At the DFT-PBEsol level, spinel MnIn2O4 shows a V/N of 13.0 Å3/atom.